1. low-density a-InGaZnO4 (ρ = 5.53 g/cm³), In atom (neighbours O at 2.10, 2.11, 2.14 and 2.15 Å; H at 1.86 Å; nearest metal Zn at 3.03 Å; 1.86 Å from the defect) at interstitial H (charge -1; as H on metal; nearest metals In at 1.9 Å, In at 2.3 Å, Ga at 3.2 Å, In at 3.2 Å and In at 3.3 Å): HSE06 on r2SCAN geometries (remark: such values missed their lab check, which had only other elements; a learned potential made the glass; usually not the lowest form at this charge) quadrupole coupling C_Q of ¹¹⁵In -116 MHz, field-gradient asymmetry η 0.47
2. amorphous In-Zn-O with In:Zn = 1:3, In atom (bonded to 6 O; 2.57 Å from the defect) at an O vacancy (charge +2; the missing O was bonded to 3 In and 1 Zn; nearest metals Zn at 1.7 Å, In at 2.6 Å, In at 2.7 Å, In at 2.8 Å and Zn at 3.2 Å): LAK on r2SCAN geometries (remark: such values missed their lab check, which had only other elements; a learned potential made the glass; includes a lasting rearrangement of the glass) quadrupole coupling C_Q of ¹¹⁵In 209 MHz
3. amorphous In2O3, In atom (bonded to 6 O at 2.10 to 2.29 Å), defect-free, quenched sample 1: HSE06 on r2SCAN geometries (remark: such values missed their lab check, which had only other elements; a learned potential made the glass; the sign means little, as η is near 1) quadrupole coupling C_Q of ¹¹⁵In 182 MHz
4. amorphous In-Zn oxide (In:Zn = 5:1), In atom (bonded to 5 O; 2.84 Å from the defect) at interstitial H (charge -1; as a hydroxyl; nearest metals Zn at 2.5 Å, In at 2.6 Å, In at 2.8 Å, In at 2.9 Å and In at 2.9 Å): HSE06 on r2SCAN geometries (remark: such values missed their lab check, which had only other elements; a learned potential made the glass; it may ionize in a larger cell; metals trap two of the electrons, and in HSE06 such forms are almost never as stable as charge +1; includes a lasting rearrangement of the glass; the sign means little, as η is near 1) quadrupole coupling C_Q of ¹¹⁵In -347 MHz
5. amorphous In-Ga-Zn oxide (In:Ga:Zn = 3:1:1), In atom (bonded to 6 O at 2.06 to 2.30 Å), defect-free, quenched sample 2: LAK on r2SCAN geometries (remark: such values missed their lab check, which had only other elements; a learned potential made the glass; the sign means little, as η is near 1) quadrupole coupling C_Q of ¹¹⁵In 192 MHz
6. amorphous InGaZnO_x (In/Ga/Zn molar ratio 5/1/3), In atom (bonded to 5 O at 2.09 to 2.21 Å), no defects, quench #1: r2SCAN with semicore states (remark: such values missed their lab check, which had only other elements; a learned potential made the glass) quadrupole coupling C_Q of ¹¹⁵In 288 MHz
7. amorphous In-Ga oxide (In:Ga = 3:1), In atom (bonded to 6 O; 3.10 Å from the defect) at an O vacancy holding one H (charge +1; as H on metal; the missing O was bonded to 1 In and 2 Ga; nearest metals Ga at 1.8 Å, Ga at 2.2 Å, In at 2.3 Å, In at 3.2 Å and Ga at 3.2 Å): r2SCAN (remark: such values missed their lab check, which had only other elements; a learned potential made the glass) quadrupole coupling C_Q of ¹¹⁵In -291 MHz, field-gradient asymmetry η 0.13
8. amorphous InGaZnO_x (In/Ga/Zn molar ratio 4/1/1), In atom (with a share of the trapped electrons; neighbours O at 2.07, 2.21, 2.24 and 2.33 Å; nearest metal In at 2.84 Å; 2.47 Å from the defect) at interstitial H (charge -1; as a hydroxyl; nearest metals In at 2.4 Å, In at 2.5 Å, In at 2.8 Å, In at 2.9 Å and In at 2.9 Å): r2SCAN (remark: such values missed their lab check, which had only other elements; a learned potential made the glass; it may ionize in a larger cell; metals trap two of the electrons, and in HSE06 such forms are almost never as stable as charge +1; includes a lasting rearrangement of the glass) quadrupole coupling C_Q of ¹¹⁵In -136 MHz, field-gradient asymmetry η 0.86
9. amorphous In-Zn oxide (In:Zn = 2:1), In atom (bonded to 6 O; 3.68 Å from the defect) at an O vacancy holding two H (charge 0; as two H on metals; the missing O was bonded to 4 In; nearest metals In at 2.1 Å, In at 2.2 Å, In at 2.7 Å, In at 3.0 Å and In at 3.5 Å): LAK on r2SCAN geometries (remark: such values missed their lab check, which had only other elements; a learned potential made the glass; the structure isn't a minimum in HSE06) quadrupole coupling C_Q of ¹¹⁵In -76 MHz
10. amorphous InGaZnO_x (In/Ga/Zn molar ratio 4/2/3), In atom (bonded to 6 O; 2.83 Å from the defect) at interstitial H (charge +1; as a hydroxyl; nearest metals Ga at 2.4 Å, In at 2.7 Å, Ga at 2.8 Å, In at 2.8 Å and In at 2.8 Å): LAK on r2SCAN geometries (remark: such values missed their lab check, which had only other elements; a learned potential made the glass) quadrupole coupling C_Q of ¹¹⁵In -145 MHz
11. amorphous InGaZnO_x (In/Ga/Zn molar ratio 2/1/1), In atom (bonded to 5 O; 3.85 Å from the defect) at interstitial H (charge +1; as a hydroxyl; nearest metals In at 2.4 Å, In at 2.5 Å, Ga at 2.6 Å, In at 2.8 Å and In at 3.0 Å): r2SCAN (remark: such values missed their lab check, which had only other elements; a learned potential made the glass) quadrupole coupling C_Q of ¹¹⁵In 264 MHz, field-gradient asymmetry η 0.60
12. amorphous In-Ga-O with In:Ga = 1:1, In atom (with a share of the trapped electrons; neighbours O at 2.09, 2.18, 2.24 and 2.36 Å; nearest metal In at 2.98 Å; 1.72 Å from the defect) at an O vacancy (charge 0; the missing O was bonded to 3 In; nearest metals In at 1.7 Å, In at 1.9 Å, In at 2.6 Å, Ga at 3.4 Å and Ga at 3.5 Å): HSE06 on r2SCAN geometries (remark: such values missed their lab check, which had only other elements; a learned potential made the glass) quadrupole coupling C_Q of ¹¹⁵In 314 MHz, field-gradient asymmetry η 0.40